DFT results

crystal & symmetry & case & theory & remark & result \\
\hline
SiH2(NHtBu)2 adsorbed on bare α-quartz SiO2(0001), closed by siloxane bridges & - & undissociated, 0.70 molecules/nm² & HSE06-D3//r2SCAN+rVV10 & not checked against measurements & adsorption energy (negative if bound) -0.71 eV \\
Mo(C6H6)2 adsorbed on hydroxylated monoclinic HfO2(-111), with 2.3 terminal OH and 2.3 bridging OH per nm² & - & coverage 0.76 per nm², intact & HSE06-D3//r2SCAN+rVV10 & not checked against measurements & adsorption energy (negative if bound) -0.96 eV \\
(2×1)-reconstructed Si(100) surface with each dimer atom capped by a single Cl & - & etch step (*Si)2(*SiCl)SiCl → the surface without it + SiCl2(g) (SiCl2 leaving, with its neighbour's Cl; biaxially strained by -2%), A_cell = 1.14 nm² & rev-vdW-DF2//r2SCAN+rVV10 & r2SCAN+rVV10 missed its lab check on barriers; for the first to leave a perfect terrace & activation energy Ea 3.97 eV; largest forward energy span between any two states of the reaction profile, including desorption 4.48 eV \\
H_i point defect near the interface of a-HfO2 on a-InGa3Zn2O8 & - & host a-InGa3Zn2O8, depth from interface 1: 6.3 Å, bonded neighbors: 1 O at q = +1, 1 Ga and 1 Zn at q = -1, Fermi level: VBM of a-InGa3Zn2O8, reservoir: H2 molecules & HISS & one site in one model; not checked against measurements & E_f (q = -1) 4.46 eV \\
gaseous ZnPh⁺ & - & singlet, cation of: phenylzinc & ωB97X-D3(BJ) & - & zero-point energy 2.465 eV \\
Me-amd* + H2O* → HMe-amd* + OH* on the Ru(0001) surface & - & HMe-amd: N,N'-dimethylacetamidine, Me-amd: N,N'-dimethylacetamidinate & r2SCAN+rVV10//rev-vdW-DF2 & not checked against measurements & ΔE_rxn (species adsorbed separately) -0.22 eV \\
the gas-phase dissociative ionization e⁻ + AlCl3(OH2) → AlCl2(OH2)⁺ + Cl + 2 e⁻ & - & - & PBE0-D3(BJ)//ωB97X-D3(BJ) & not checked against measurements & thermochemical onset at 0 K 11.51 eV \\
elementary step MoOI4* + * → MoOI3* + I* on Mo(321) & - & - & r2SCAN+rVV10//rev-vdW-DF2 & the same calculation in rev-vdW-DF2 missed its lab check & activation energy from the adsorbed reactant 0.47 eV; energy of the activated complex relative to the reactant in the gas phase -8.84 eV \\
hydrogenated amorphous SiCN with 21 atomic percent hydrogen (simulated as Si46N32C26H28) & - & one Ar atom, at rest in the lowest-energy site of one cell, centered 2.22 Å from the nearest atom of the pristine glass, shortest contact Ar–H 2.26 Å & r2SCAN+rVV10 & the glass is a bond-switching model & Bader charge on Ar -0.02 e; greatest distance moved by any atom of the glass 0.23 Å; glass-network distortion energy ΔE_dist 0.05 eV \\
decomposition of adsorbed Al(acac)(CH3CH(CH2)CH3)2 to adsorbed Al(CH3CH(CH2)CH3)2 and adsorbed acetylacetonate on the Al/Sc-terminated (111) surface of Al3Sc & - & acac: acetylacetonate & rev-vdW-DF2 & this method missed its lab check; DFT didn't follow the whole path & activation energy from the adsorbed reactant 0.42 eV; energy of the activated complex relative to the reactant in the gas phase -1.19 eV \\
gas-phase reaction Zr(NHEt)(NMe2)3 → Zr(NH2)(NMe2)3 + C2H4 & - & - & ωB97M(2)//PBE0-D3(BJ) & not checked against measurements & one-step enthalpy of the transition state relative to the reactants at 298 K 272.2 kJ mol⁻¹ \\
gas-phase dissociation SnH2(tBu)⁻ → SnH(tBu) + H⁻ & - & - & ωB97M-V//ωB97X-D3(BJ) & not checked against measurements & D(0 K) 3.14 eV \\
hydrogen incorporated at one Al lattice site 1.1 Å beneath the Al3Ta(110) surface (Al-terminated) & - & H sits at the side of the vacancy, whose formation is included & r2SCAN+rVV10 on rescaled rev-vdW-DF2 geometries & the same calculation in rev-vdW-DF2 missed its lab check on pure metals & substitution energy (H taken from gaseous ½ H2, Al returned to solid Al) 1.96 eV; impurity segregation energy, E(this site) − E(same site type 4.0 Å deep) 0.00 eV \\
a-In–Ga–Zn–O with cation ratio In:Ga:Zn = 5:1:6 & - & 13 O atoms (those within 4 Å of the defect) at an O vacancy (charge 0; the missing O was bonded to 2 In, 1 Ga and 1 Zn; nearest metals Ga at 1.6 Å, In at 1.8 Å, Zn at 2.3 Å, In at 2.7 Å and In at 3.5 Å) & r²SCAN & not checked against measurements; a learned potential made the glass & initial-state contribution to the mean oxygen 1s binding-energy shift from the same atoms in the absence of the defect -0.01 eV \\
aqueous cleavage of the Si-O bond of Si(OH)2-O in the ring Si(OH)2O(Si(OH)2O)2 (a cluster model of strained SiO2) by acid hydrolysis with H3O⁺ & - & associative pathway, 3 additional explicit waters, etchant concentration 1 mol/L & PBE0-D3(BJ)/SMD//B3LYP-D4 & this method missed its lab check; probably too high, as the hydronium must stay beside the bond & G(product complex) − G(separated reactants) at 25 °C 30.2 kJ mol⁻¹ \\
Ba-doped SrTiO3 perovskite (4 Ba replacing Sr per 8 f.u.) & - & one quasi-random cell, (001) film clamped to the lattice of SrVO3, space group P42mc, pseudocubic axes a ≤ b, single domain at 0 K and fixed strain & r2SCAN+rVV10 with PBEsol's Born charges and ε∞ & this method missed its lab check; for one orientation of the dopants; the cell is polar, so this may be a frozen ferroelectric's response; omits the quantum motion that keeps real SrTiO3 non-polar & orientationally averaged static dielectric constant 42.2; out-of-plane static dielectric constant 20.8; zero-frequency relative permittivity along a 52.9; static dielectric constant along b 52.9; total (ionic + electronic) dielectric constant in the c direction 20.8 \\
substitutional N at the O site in low-density amorphous InGaZnO4 (ρ = 4.75 g/cm³) & - & where the host O had one 1.82 Å bond to Ga and two bonds to In of 2.06 and 2.11 Å & r²SCAN & a learned potential made the glass; not checked against measurements, and a related check on crystals missed; a single hole may be bound too weakly; one site in one model & effective correlation energy U 0.57 eV \\
O⁺ fragment ion production via e⁻ + SiOF(OH) → SiF(OH) + O⁺ + 2e⁻ in the gas phase & - & - & PBE0-D3(BJ)//ωB97X-D3(BJ) & not checked against measurements & thermochemical onset at 0 K 19.19 eV \\
cubic In2O3 & - & interstitial O neighboring interstitial O, charge 0, C1 symmetry, local vibrational mode: the highest of 2, mainly a stretch of O-O & HSE06 at r2SCAN's lattice & its lab check passed, but had no case like this & ω_harm 1008 cm^-1 \\
gaseous AsHMe2 & - & name: dimethylarsine & ωB97X-D3(BJ) & - & zero-point energy 2.251 eV \\
α-AlF3(01-12), 5c site & - & ligand transfer F* + BBr3 → Br* + BFBr2, which hands Br to a top Al atom (originally bonded to 5 F), 1.92 nm² slab cell & transition-state theory on RPBE//r2SCAN+rVV10 & r2SCAN+rVV10 missed its lab check on barriers; a lower path may exist; the products lie above the transition state & log10 of the rate of passing over the activation barrier in s⁻¹ per available site, gas reactant at 1 Torr, 150 °C -8.1; log10 of the rate of passing over the activation barrier in s⁻¹ per available site, gas reactant at 1 Torr, 250 °C -6.5; log10 of the rate of passing over the activation barrier in s⁻¹ per available site, gas reactant at 1 Torr, 350 °C -5.3 \\
SiH3Cl adsorbed on the clean NiSi(010) surface, indexed in the Pnma setting with b shortest & - & undissociated, 0.89 molecules/nm² & r2SCAN+rVV10 & partly dissociated, with a bond stretched by over 18%; the thin slab distorts; the surface is metastable, as it has a lower form; at best metastable, as a reacted form is lower in r2SCAN+rVV10 & net charge of the adsorbed species by Bader partitioning -0.90 e; ΔWF on adsorption 0.07 eV \\
OsSi & Pm-3m & Os-Si divacancy & r²SCAN & not checked against measurements; uses lower magnetic states in which it wasn't relaxed & complex binding energy (Si vacancy and Os vacancy, positive = bound) -0.23 eV \\
initially bare GaAs(110), after adsorbing 3.0 Cl per nm² & - & reaction 1/2 Cl2(g) → Cl(surface), 1.35 nm² cell & RPBE//r2SCAN+rVV10 & r2SCAN+rVV10 missed its lab check on metals; a rebuilt layer, which a real surface needn't reach & mean reaction energy between zero coverage and this coverage -1.46 eV; interval-averaged reaction energy (coverage from 1.5/nm² to the current coverage) -1.64 eV \\